Calculations on a neutral Cl vacancy in KHClI [Pm] (32-atom cell) with DFT-PBEsol yield a net spin magnetisation per cell of 1 μB and a largest atomic spin magnetic moment of 0.493 μB.

Calculations on the point defect Bi(Se) in Sr₂Mn₂OSe₂F₂ [I4/mmm, no. 139] (1 of 8 replaced) with DFT-r2SCAN (remark: doubtful) yield a net spin magnetisation per cell of 0.111 μB and a largest atomic spin magnetic moment of 4.109 μB.

Calculations on the point defect Ru(Fe) in Ac₂FeN₃ [Immm, no. 71] (1 of 6 replaced) with DFT-r2SCAN yield a net spin magnetisation per cell of 2 μB and a largest atomic spin magnetic moment of 2.483 μB.

With EV93, we obtain for the point defect P(Se) (site 2 of 3) in Ba₆SSe₅ [C2/m, no. 12] (1 of 15 replaced) a net spin magnetisation per cell of 1.004 μB and a largest atomic spin magnetic moment of 0.316 μB.

With DFT-r2SCAN, we obtain for N substituting for O in CaO [P63/mmc] (1 in 16) a net spin magnetisation per cell of 1 μB and a largest atomic spin magnetic moment of 0.801 μB.

With DFT (LDA), we obtain for the point defect Al(S)× (2-fold site) in Al₂S₃ [I4₁md, no. 109] (calculated in a cell of 40 atoms) a net spin magnetisation per cell of 1 μB and a largest atomic spin magnetic moment of 0.205 μB.

With DFT-PBEsol, we obtain for the point defect Sb(Pb) in PbHfO₃ [P2₁/m, no. 11] (dopant: Sb, 12.5%) (remark: doubtful) a net spin magnetisation per cell of 0.311 μB and a largest atomic spin magnetic moment of 0.011 μB.

With N12, we obtain for the point defect Ag(Si) in eulytite (Bi₄Si₃O₁₂) (1 of 6 replaced) a net spin magnetisation per cell of 0.999 μB and a largest atomic spin magnetic moment of 0.076 μB.

Calculations on the point defect Ca(Ga) in wurtzite GaP [P6₃mc, no. 186] (1 of 18 replaced) with DFT-r2SCAN (remark: doubtful) yield a net spin magnetisation per cell of 0.500 μB and a largest atomic spin magnetic moment of 0.058 μB.

Calculations on the point defect In(Hg) in Cu₂HgGeS₃Se [Cm, no. 8] (1 of 4 replaced) with HSEsol (remark: doubtful) yield a net spin magnetisation per cell of 0.000 μB and a largest atomic spin magnetic moment of 0.000 μB.

Calculations on the point defect V(Fe)× in pseudobrookite-type FeTi₂O₅ (calculated in a cell of 48 atoms) with r2SCAN+rVV10 yield a net spin magnetisation per cell of 22 μB and a largest atomic spin magnetic moment of 3.751 μB.

With DFT-r2SCAN, we obtain for the point defect As(Se) (site 1 of 3) in Cs₂GeSe₃ [C2/m, no. 12] (1 of 18 replaced) a net spin magnetisation per cell of 1 μB and a largest atomic spin magnetic moment of 0.416 μB.